DFT results

With PBEsol on HSE06 geometries, we obtain for the Al-N pair (Al_Hf–N_O) in ferroelectric orthorhombic HfO₂ (charge +3, spin 1/2, on the O site with 3 Hf at a mean 2.10 Å, about C1 symmetry, nucleus: O with 1 N at 1.32 Å and 2 Hf at 2.16 to 2.52 Å, 1.32 Å from the atom with the most spin) (remark: the electron may be partly the host's own) an isotropic hyperfine parameter a for ¹⁷O of -10.1 MHz, a ¹⁷O dipolar hyperfine coupling T (A∥ = a_iso + 2T) of -39.8 MHz, an oxygen-17 quadrupole coupling constant (QCC) of -10.7 MHz and a Voronoi spin population of the atom of 0.233 electrons.
Calculations on a W dopant on an In site in InGaZnO₄ (space group P2/m) (Ga and Zn ordered in rows, charge +2, spin 1/2, on the In site with 6 O at a mean 2.19 Å, about Ci symmetry, nucleus: O with 1 Ga at 1.97 Å and 3 In at 2.17 to 2.27 Å, 3.95 Å from the atom with the most spin, mean of 2 alike) with DD-PBE0 on HSE06 geometries (remark: sensitive to the k-mesh) yield an isotropic hyperfine parameter a for ¹⁷O of -6.40 MHz, a ¹⁷O dipolar hyperfine coupling T (A∥ = a_iso + 2T) of -1.12 MHz, an oxygen-17 quadrupole coupling constant (QCC) of -1.64 MHz and a Voronoi spin population of the atom of 0.006 electrons.
Calculations on the F-Y pair (F_O–Y_Zr) in baddeleyite (ZrO₂) (charge +1, spin 1/2, on the O site with 3 Zr at a mean 2.09 Å, about C1 symmetry, nucleus: O with 3 Zr at 2.07 to 2.18 Å, 2.59 Å from the atom with the most spin) with PBEsol on HSE06 geometries yield an isotropic hyperfine parameter a for ¹⁷O of -12.3 MHz, a ¹⁷O dipolar hyperfine coupling T (A∥ = a_iso + 2T) of -23.0 MHz, an oxygen-17 quadrupole coupling constant (QCC) of -2.30 MHz and a Voronoi spin population of the atom of 0.151 electrons.
With hybrid DFT (HSE06), we obtain for the Al-Ti pair (Al_Mg–Ti_Mg) in rocksalt MgO (charge 0, spin 3/2, about C2v symmetry, nucleus: O with 1 Al at 1.99 Å and 5 Mg at 2.09 to 2.22 Å, 4.63 Å from the atom with the most spin, mean of 2 alike) an isotropic hyperfine parameter a for ¹⁷O of -2.84 MHz, a ¹⁷O dipolar hyperfine coupling T (A∥ = a_iso + 2T) of -0.13 MHz, an oxygen-17 quadrupole coupling constant (QCC) of -1.64 MHz, a quadrupole asymmetry parameter of 0.25, a Voronoi spin population of the atom of 0.002 electrons and a spin-up minus spin-down s occupation in the atom's PAW sphere of 0.001 electrons.
With PBEsol on HSE06 geometries, we obtain for the Hf-vacancy pair (Hf_Al–V_Al) in sapphire (Al₂O₃) (charge -1, spin 1/2, about C1 symmetry, nucleus: O with 3 Al at 1.76 to 1.84 Å, 2.7 Å from the atom with the most spin) an isotropic hyperfine parameter a for ¹⁷O of -2.18 MHz, a ¹⁷O dipolar hyperfine coupling T (A∥ = a_iso + 2T) of -4.56 MHz, an oxygen-17 quadrupole coupling constant (QCC) of 3.43 MHz and a Voronoi spin population of the atom of 0.040 electrons.
Calculations on the C-Sn pair (C_O–Sn_Ga) in monoclinic Ga₂O₃ (charge 0, spin 1/2, on the Ga site with 6 O at a mean 2.00 Å and the O site with 3 Ga at a mean 1.87 Å, about Cs symmetry, nucleus: O with 3 Ga at 1.84 to 1.96 Å, 2.75 Å from the atom with the most spin) with PBEsol on HSE06 geometries (remark: this charge is never the stable one) yield an isotropic hyperfine parameter a for ¹⁷O of -30.9 MHz, a ¹⁷O dipolar hyperfine coupling T (A∥ = a_iso + 2T) of -9.15 MHz, an oxygen-17 quadrupole coupling constant (QCC) of 6.08 MHz and a Voronoi spin population of the atom of 0.063 electrons.
Calculations on an Y dopant on a La site in A-La₂O₃ (charge +1, spin 1/2, about C1 symmetry, nucleus: O with 1 Y at 2.26 Å and 3 La at 2.38 to 2.49 Å, 3.01 Å from the atom with the most spin) with DD-PBE0 on HSE06 geometries yield an isotropic hyperfine parameter a for ¹⁷O of -3.81 MHz, a ¹⁷O dipolar hyperfine coupling T (A∥ = a_iso + 2T) of -6.04 MHz, an oxygen-17 quadrupole coupling constant (QCC) of -1.05 MHz and a Voronoi spin population of the atom of 0.033 electrons.
Calculations on Al on Hf's site next to Sc on Hf's site in HfZrO4 (space group Pc) (polar orthorhombic phase, Hf and Zr in alternate (001) planes, charge -1, spin 1/2, about C1 symmetry, nucleus: O with 1 Sc at 2.04 Å, 1 Zr at 2.11 Å and 1 Hf at 2.16 Å, 2.81 Å from the atom with the most spin) with PBEsol on HSE06 geometries (remark: this charge is never the stable one) yield an isotropic hyperfine parameter a for ¹⁷O of -6.04 MHz, a ¹⁷O dipolar hyperfine coupling T (A∥ = a_iso + 2T) of -9.20 MHz, an oxygen-17 quadrupole coupling constant (QCC) of 1.30 MHz and a Voronoi spin population of the atom of 0.058 electrons.
Calculations on a Fe dopant on a Hf site in zircon-type HfSiO₄ (charge 0, spin 3, about C1 symmetry, nucleus: O with 1 Si at 1.63 Å, 1 Fe at 2.11 Å and 1 Hf at 2.26 Å, 2.11 Å from the atom with the most spin) with DD-PBE0 on HSE06 geometries (remark: the ground state is unsure) yield an isotropic hyperfine parameter a for ¹⁷O of -12.1 MHz, a ¹⁷O dipolar hyperfine coupling T (A∥ = a_iso + 2T) of -1.59 MHz and a Voronoi spin population of the atom of 0.082 electrons.
Calculations on N on O's site next to Na on Zn's site in wurtzite ZnO (space group P63mc) (charge -1, spin 1/2, about C3v symmetry, nucleus: O with 3 Zn at 1.91 to 1.92 Å and 1 Na at 2.17 Å, 3.6 Å from the atom with the most spin, mean of 3 alike) with DD-PBE0 on HSE06 geometries yield an isotropic hyperfine parameter a for ¹⁷O of -0.66 MHz, a ¹⁷O dipolar hyperfine coupling T (A∥ = a_iso + 2T) of -0.83 MHz, an oxygen-17 quadrupole coupling constant (QCC) of 3.93 MHz and a Voronoi spin population of the atom of 0.003 electrons.
With hybrid DFT (HSE06), we obtain for the F-F pair (F_O–F_O) in zircon (ZrSiO₄) (charge +1, spin 1/2, about C2 symmetry, nucleus: O with 1 Si at 1.63 Å and 2 Zr at 2.14 to 2.25 Å, 4.28 Å from the atom with the most spin, mean of 2 alike) (remark: this charge is never the stable one) an isotropic hyperfine parameter a for ¹⁷O of -1.05 MHz, a ¹⁷O dipolar hyperfine coupling T (A∥ = a_iso + 2T) of -0.15 MHz, an oxygen-17 quadrupole coupling constant (QCC) of -2.74 MHz, a quadrupole asymmetry parameter of 0.87 and a Voronoi spin population of the atom of 0.001 electrons.
Calculations on the Si-vacancy pair (Si_Ge–V_Ge) in rutile GeO₂ (charge -3, spin 1/2, about C1 symmetry, nucleus: O with 1 Si at 1.80 Å and 2 Ge at 1.90 to 1.96 Å, 2.32 Å from the atom with the most spin) with DD-PBE0 on HSE06 geometries yield an isotropic hyperfine parameter a for ¹⁷O of -29.0 MHz, a ¹⁷O dipolar hyperfine coupling T (A∥ = a_iso + 2T) of -20.8 MHz, an oxygen-17 quadrupole coupling constant (QCC) of 5.97 MHz and a Voronoi spin population of the atom of 0.114 electrons.
Calculations on the Ge-Hf pair (Ge_Si–Hf_Si) in alpha-quartz SiO₂ (charge -1, spin 1/2, about C1 symmetry, nucleus: O with 1 Si at 1.59 Å and 1 Ge at 1.83 Å, 1.83 Å from the atom with the most spin) with PBEsol on HSE06 geometries (remark: a lower, rearranged state exists) yield an isotropic hyperfine parameter a for ¹⁷O of -131 MHz, a ¹⁷O dipolar hyperfine coupling T (A∥ = a_iso + 2T) of -19.9 MHz, an oxygen-17 quadrupole coupling constant (QCC) of -4.43 MHz and a Voronoi spin population of the atom of 0.134 electrons.
With hybrid DFT (HSE06), we obtain for a Cd dopant on a Sn site in tetragonal rutile SnO₂ (charge +1, spin 3/2, about C1 symmetry, nucleus: O with 2 Sn at 2.02 to 2.06 Å and 1 Cd at 2.14 Å, 2.76 Å from the atom with the most spin) an isotropic hyperfine parameter a for ¹⁷O of -11.9 MHz, a ¹⁷O dipolar hyperfine coupling T (A∥ = a_iso + 2T) of -11.2 MHz, an oxygen-17 quadrupole coupling constant (QCC) of 8.28 MHz, a quadrupole asymmetry parameter of 0.22, a Voronoi spin population of the atom of 0.205 electrons and a spin-up minus spin-down s occupation in the atom's PAW sphere of 0.006 electrons.
With r²SCAN on HSE06 geometries, we obtain for the P-O pair (P_Ge–Oᵢ) in zincblende SiGe (space group F-43m) (an ordered alloy, charge 0, spin 1/2, about Cs symmetry, nucleus: O with 1 P at 1.59 Å and 1 Si at 1.64 Å, part of the defect, 1.59 Å from the atom with the most spin) (remark: this charge is never the stable one; probably depends on the cell's size; sensitive to the k-mesh; in a test radical the isotropic part was over 25% off the all-electron value) an isotropic hyperfine parameter a for ¹⁷O of -34.4 MHz and a ¹⁷O dipolar hyperfine coupling T (A∥ = a_iso + 2T) of -0.07 MHz.